Computed values

orthorhombic RbSm₂CuSe₄ (#63) by DFT-r2SCAN => ρ_calc 5.77 g cm⁻³, energy above the convex hull of competing phases -25 meV atom⁻¹
tetragonal KCuHgI₄ (#82) by r2SCAN+rVV10 => ρ_calc 5.23 g cm⁻³, energy above the convex hull of competing phases 24 meV atom⁻¹, cohesive energy 2.32 eV per atom